Calculated properties

Hf2CuGa2 [P4/mbm], (100) surface, 12.7 Å film by DFT-PBEsol -> electronic DOS in a window of about ±0.2 eV centered on the Fermi energy 0.496 states/eV per atom
Sr<sub>2</sub>Pd<sub>2</sub>In<sub>3</sub> [C2/m], (001) face, thickness t = 20.9 Å by r²SCAN+D3(BJ)-ATM -> electronic DOS in a window of about ±0.2 eV centered on the Fermi energy 0.489 states/eV per atom
aluminium [R-3m] by SCAN+rVV10 -> electronic DOS in a window of about ±0.2 eV centered on the Fermi energy 0.395 states/eV per atom, average band velocity magnitude at E<sub>F</sub> 12.85 10⁵ m/s
VSnS<sub>4</sub> [P2/c], 2D slab, 2 ML by DFT (LDA) -> electronic DOS in a window of about ±0.2 eV centered on the Fermi energy 0.347 states/eV per atom, largest on-site spin moment 0.893 μB
Sc<sub>2</sub>Cu<sub>2</sub>In [P4/mbm], (100) face, thickness t = 14.3 Å by WC -> electronic DOS in a window of about ±0.2 eV centered on the Fermi energy 0.877 states/eV per atom
RhCo<sub>4</sub>Pt<sub>3</sub> [C2/m], (010) face, thickness t = 4.0 Å by DFT-PBEsol -> electronic DOS in a window of about ±0.2 eV centered on the Fermi energy 1.501 states/eV per atom, spin polarisation in the vicinity of the Fermi level -50.66 %, largest on-site spin moment 2.049 μB
ordered Ba<sub>2.5</sub>Ca<sub>0.5</sub>Mg<sub>2</sub> [P4/mmm], (101) face, thickness t = 12.6 Å by DFT-HSE06 (remark: doubtful) -> electronic DOS in a window of about ±0.2 eV centered on the Fermi energy 0.991 states/eV per atom
Ta<sub>4</sub>Ru<sub>3</sub>Al [P4/mmm] by r²SCAN+D3(BJ)-ATM -> electronic DOS in a window of about ±0.2 eV centered on the Fermi energy 0.822 states/eV per atom
MgTaPt2, (110) film, about 12 Å thick by MS-PBEl -> electronic DOS in a window of about ±0.2 eV centered on the Fermi energy 0.604 states/eV per atom
MgCu<sub>5</sub> [R32], (10-10) face, thickness t = 3.9 Å by DFT-PBEsol -> electronic DOS in a window of about ±0.2 eV centered on the Fermi energy 0.381 states/eV per atom
SrZnIn<sub>2</sub>Sn [I4mm], (100) face, thickness t = 9.5 Å by HSE12s -> electronic DOS in a window of about ±0.2 eV centered on the Fermi energy 0.426 states/eV per atom
HfPdCu [I4mm] by r²SCAN+SOC -> electronic DOS in a window of about ±0.2 eV centered on the Fermi energy 0.357 states/eV per atom, average band velocity magnitude at E<sub>F</sub> 5.342 10⁵ m/s
TaPt [P4/mmm], (101) face, thickness t = 18.4 Å by DFT-r2SCAN -> electronic DOS in a window of about ±0.2 eV centered on the Fermi energy 0.656 states/eV per atom
MgCuS2 [P3m1], (11-20) surface, 7.6 Å film by DFT-r2SCAN -> electronic DOS in a window of about ±0.2 eV centered on the Fermi energy 0.508 states/eV per atom
ordered Hf<sub>0.6</sub>Ti<sub>0.4</sub>C [Immm], (010) face, thickness t = 4.5 Å by DFT-r2SCAN -> electronic DOS in a window of about ±0.2 eV centered on the Fermi energy 0.188 states/eV per atom
RuPtNi<sub>2</sub>Al<sub>2</sub>, slab cut parallel to the (110) plane, approximately 8 Å thick, with Cu on the outermost Al sites by DFT-r2SCAN (remark: doubtful: the cell isn't fully relaxed) -> electronic DOS in a window of about ±0.2 eV centered on the Fermi energy 0.829 states/eV per atom, spin polarisation in the vicinity of the Fermi level -12.97 %, largest on-site spin moment 1.489 μB
Ba<sub>2</sub>Ca<sub>3</sub>Ag<sub>2</sub> [C2/m] by r²SCAN+SOC -> electronic DOS in a window of about ±0.2 eV centered on the Fermi energy 0.859 states/eV per atom
La<sub>2</sub>Sb [P4/nmm], (101) face, thickness t = 8.2 Å by rev-vdW-DF2 -> electronic DOS in a window of about ±0.2 eV centered on the Fermi energy 1.451 states/eV per atom
Sc<sub>2</sub>RhPd [P4/mmm], (110) face, thickness t = 6.8 Å by vdW-DF-cx (remark: doubtful) -> electronic DOS in a window of about ±0.2 eV centered on the Fermi energy 0.569 states/eV per atom
PdPtGe [P6<sub>3</sub>mc], (10-10) face, thickness t = 14.2 Å by DFT-r2SCAN -> electronic DOS in a window of about ±0.2 eV centered on the Fermi energy 0.372 states/eV per atom
NpAsTe [P4/nmm] by DFT-PBEsol -> electronic DOS in a window of about ±0.2 eV centered on the Fermi energy 2.632 states/eV per atom, spin polarisation in the vicinity of the Fermi level 92.60 %, largest on-site spin moment 3.385 μB
Ba<sub>2</sub>Sr<sub>2</sub>Zn, slab cut parallel to the (001) plane, around 13 Å in thickness, indices relative to the ordered structure's axes, outermost Sr exchanged for Ca by DFT-PBEsol -> electronic DOS in a window of about ±0.2 eV centered on the Fermi energy 1.321 states/eV per atom
ordered Sn<sub>0.5</sub>Si<sub>1.5</sub>GeC [Fmm2], (110) face, thickness t = 7.4 Å by DFT-r2SCAN -> electronic DOS in a window of about ±0.2 eV centered on the Fermi energy 0.191 states/eV per atom
TaNbMoP<sub>3</sub> [Amm2] by DFT-HSE06 -> electronic DOS in a window of about ±0.2 eV centered on the Fermi energy 0.215 states/eV per atom